Computed values

Compound; Symmetry; Case; expt.; Theory; Remark; Result
hcp Cd; -; under an applied pressure of 4.5 GPa; Cd (hcp, P63/mmc) at ambient pressure: a = 2.979, c = 5.617 Å (298 K), density = 8.64 g/cm³ (293 K); PBEsol; doubtful: the cell may not be fully relaxed; "length of lattice vector a 3.009 Å; lattice constant c 4.970 Å; density 9.581 g/cc; mean nearest-neighbor separation 3.009 Å; shortest Cd nearest-neighbour distance 3.009 Å; distance from Cd to its farthest first-shell neighbor 3.032 Å"
SnCdZn2O4; Pm; -; -; vdW-DF-C09; -; calculated minimum vertical band gap 1.847 eV
bcc Nb; -; -; bulk modulus = 170.2 GPa (300 K); PBE; -; bulk modulus B0 168 GPa
La2YTaO7; Cmmm; -; -; MACE-MPA-0 (machine-learned potential); -; V/N 15.0 Å^3/atom